orthorhombic Zr3AuN [Cmcm] by r2SCAN -> ε″ (interband, 3 eV) 10, ε″ (interband, 5 eV) 9.2